Computed values

Q: What does vdW-DF2 give for HexSH adsorbed on bare Cu(111) (coverage 0.67 per nm², intact)?
A: The shortest bond from adsorbate S to surface Cu is 2.58 Å.